According to CCSD(T)//ωB97X-D3(BJ), the SiCl(NH2)⁺ + Cl + 2e⁻ channel in electron ionization of gaseous SiCl2(NH2) (remark: not checked against measurements) has a thermochemical threshold energy at 0 K of 11.65 eV.

According to HSE06 on r2SCAN geometries, P63mc 4H-SiC with 6.25% Sb occupancy of the Si sublattice (3.0×10²¹ cm⁻³) (r2SCAN cell dimensions of the dopant-free crystal, periodic neutral dopants, k site 4-fold coordinated by C, local point group 3m, spin-orbit effects excluded) (remark: this method missed its lab check; another form is close in energy, and other methods may prefer it; the Fermi level is uncertain) has a Fermi level above the valence band edge of 3.505 eV.

At the DD-r2SCAN level, a Ta_{Al} center in alpha-aluminum oxide (space group R-3c) (lowest-energy configuration for each charge state) (remark: not checked against measurements) shows a relaxation volume (charge 0) of 10.7 Å³.

According to transition-state theory on r2SCAN+rVV10 (no better than guessing on published processes), the initial uptake of MoCl5 with no inhibitor on clean molybdenum (110) versus OH-terminated amorphous TiO2 (4.1 OH/nm²) (under 10 Pa of precursor) (remark: this method missed its lab check on sticking probabilities; first steps on ideal surfaces, not a film's selectivity; one patch of a glass that a learned potential made; this approach missed its lab check on selectivity; uptake on Mo(110) may be too high) has a log10 of the uptake rate on Mo(110) over that on TiO2 (250 °C) of 0.0, a log10 of the uptake rate on Mo(110) over that on TiO2 (400 °C) of 0.1 and a log10 of the uptake rate on Mo(110) over that on TiO2 (550 °C) of 0.4.

According to HSE06 hybrid DFT, a Si_{In} center in ZnInGaO4 (indium gallium zinc oxide) (space group R3m) (μ_i = μ_i(pure element) for every species) (remark: not checked against measurements) has a formation energy with Fermi level in mid gap of -2.74 eV, a most stable charge with Fermi level in mid gap of 1 e and a formation energy with Fermi level at valence band top (charge +1) of -4.26 eV.

At the r2SCAN+rVV10//rev-vdW-DF2 level, CH3OH* + O* → CH3O* + OH* on Ru(0001) (11.8 O/nm² precoverage) (surface cell area 1.02 nm²) (remark: the same calculation in rev-vdW-DF2 missed its lab check on clean surfaces' barriers) shows an activation barrier from the separately adsorbed reactants of 0.58 eV, a reverse activation barrier from the separately adsorbed products of 0.57 eV and an energy of the transition state less that on the clean surface, both relative to the gas of 1.22 eV.

At the scalar-relativistic r2SCAN level, an isolated neutral As–Au atom pair (spin-polarized (unrestricted), lowest state found) shows an expectation value of S² (0.35 Å apart) of 2.12, an expectation value of S² (0.4 Å apart) of 0.00, an expectation value of S² (0.45 Å apart) of 0.00, an expectation value of S² (0.5 Å apart) of 0.00, an expectation value of S² (0.6 Å apart) of 0.00 and an expectation value of S² (0.7 Å apart) of 0.00.

According to rev-vdW-DF2, the reaction Mo((CH3)3CN)2(N(CH3)2)2* + H* → Mo((CH3)3CN)2(N(CH3)2)* + HN(CH3)2* on Mo(110) precovered with 9.1 H per nm² (surface cell area 1.75 nm²) (remark: this method missed its lab check on clean surfaces' barriers; the barrier may be too low, as DFT didn't follow the whole path; DFT didn't follow the whole path) has an activation barrier from the separately adsorbed reactants of 1.40 eV.

According to HSE06-D3(BJ) on r2SCAN+rVV10 geometries, a bilayer of MoSSe (S-Mo-Se from the bottom) in AbA BcB stacking (sites lettered from the bottom, anions in capitals) (remark: not checked against measurements) has an electrostatic potential step (vacuum above minus below) of 1442.0 mV.

According to PBEsol at r2SCAN's lattice, the H_{i}-C_{Si} complex in Si (silicon) (charge +1, C3v symmetry, local vibrational mode: the 3rd highest of 4, 2-fold degenerate) has a harmonic wavenumber (64-site cell) of 617 cm-1.

At the optB88-vdW//r2SCAN+rVV10 level, the reaction Ru(tmm)(CO)3 → Ru(tmm)(CO)2* + CO (Ru(tmm)(CO)3 = tricarbonyl(trimethylenemethane)ruthenium) on α-cristobalite SiO2(101) at a coverage of 4.9 Cl nm⁻² (1.63 nm² supercell) (remark: not checked against measurements) shows a reaction energy (from the separated reactants to the adsorbed products) of 0.94 eV, a reaction energy (from the separated reactants to the separated products) of 1.15 eV and a desorption energy of the gaseous product of 0.21 eV.

According to r2SCAN-D4//PBE0-D3(BJ), the gas-phase reaction AlCp → Al + Cp (remark: not checked against measurements) has a reaction enthalpy at 298 K of 384.3 kJ/mol.